Simulation summary

gaseous (dimethylamino)silane (SiH3(NMe2)), N atom (bonded to 2 C and Si), isolated molecule / CCSD(T) with a fixed core hole on r2SCAN+rVV10 geometries / N 1s CLS relative to N coordinated to 3 H in an isolated NH$_3$ molecule -1.22 eV
3-layer stack of α-In2Se3-type Ga2Se3 (fourfold side down) in AbBcA BcCaB CaAbC stacking, sites lettered from the bottom, anions in capitals / r2SCAN+rVV10 (remark: not checked against measurements; rough, as the gap is nearly or fully closed) / interlayer E$_{bind}$ (per interface) 16.95 meV/Å^2 / electrostatic potential of the top vacuum region relative to the bottom one -2706.2 mV / out-of-plane 2D polarization (positive upward) -23.961 pC/m